crystal & case & method & remark & result \\
\hline
clean (0001) surface of ruthenium & reaction RuO4 → RuO4* (between the inhibitors) at a full inhibitor layer of hexafluoroacetylacetone (enol) (bound by Hhfac → C5HO2F6* + ½ H2; 2.5 per nm²), 1.57 nm² of surface per supercell & r²SCAN+rVV10 & not checked against measurements; the top may be a constrained point on the way into the layer & transition-state energy relative to the separated reactants 0.19 eV; E$_{a}$ from the adsorbed state 0.58 eV \\
pristine (111) facet of Cu & ordered monolayer of the carboxylic acid C12H24O2 (R-COOH → RCOO* + ½ H2, R = undecyl), 3.64 molecules per square nanometre, with 1 in the computational cell & BEEF-vdW on rev-vdW-DF2 geometries & this kind of calculation missed its lab check; such changes were mostly too negative & ΔWF upon coating -0.71 eV \\
interstitial O in amorphous InGaZnO4 (cooled at 3 K/ps) & at a site where it rests at charge 0 as a peroxide ion, with O bonded to Zn at 2.08 Å, Ga at 2.20 Å, Zn at 2.21 Å, and O bonded to Ga at 1.93 Å, In at 2.20 Å & HISS & a learned potential made the glass; not checked against measurements, and a related check on crystals missed; a single hole may be bound too weakly; one site in one model & E$_{c}$ − ε(0/-1) 1.09 eV; E$_{c}$ − ε(-1/-2) 1.04 eV; ε(0/-1) − E$_{v}$ 2.31 eV; ε(-1/-2) − E$_{v}$ 2.36 eV \\
O2 adsorbed on bare Cu2O(111) & coverage 0.81 per nm², intact & r²SCAN+rVV10 & not checked against measurements & adsorption energy, defined as E(adsorbate/surface) − E(surface) − E(free adsorbate) -0.89 eV \\